Computed values

LaTe (space group Fm3̄m), in the LaSe lattice; DFT (PBEsol); mean nearest-neighbour distance 3.011 Å; average distance from the Te site to its 6 nearest neighbors 3.011 Å
YSc3AlN5 (space group Cm); PET-OMAD-S (machine-learned potential); enthalpy of formation -1.79 eV/atom